C1 Co3 Sc1 [Pm-3m] by DFT-r2SCAN => interband contribution to ε_2 at 3 eV 17, interband contribution to ε_2 at 5 eV 10
Y4Ir3Cu [P4/mmm] by DFT-r2SCAN => interband contribution to ε_2 at 3 eV 9.5, interband contribution to ε_2 at 5 eV 12
La2 Pt4 Rh1 Sn3 [P-4m2] by DFT-r2SCAN => interband contribution to ε_2 at 0.5 eV 85, interband contribution to ε_2 at 0.75 eV 49, interband contribution to ε_2 at 1 eV 35, interband contribution to ε_2 at 1.25 eV 26, interband contribution to ε_2 at 1.5 eV 22, interband contribution to ε_2 at 2 eV 15
Bi5 Hf1 La3 [P6_3/mcm] by r2SCAN+rVV10 => interband contribution to ε_2 at 3 eV 16, interband contribution to ε_2 at 5 eV 9.8